Crystal; Space group; Case; Theory; Result
ordered In₀.₅Ga₀.₅As; P3m1; (112̄0) surface plane, film thickness 6.3 Å; LDA; conduction band minimum below the vacuum level 4.5 eV
VCo3; I4/mmm; -; LDA; "DOS near EF (about ±0.2 eV) 1.254 states/eV per atom; average vF 2.163 10⁵ m/s; spin polarisation of the electronic states near the Fermi level -5.29 %; highest spin moment of any atom 0.728 μB"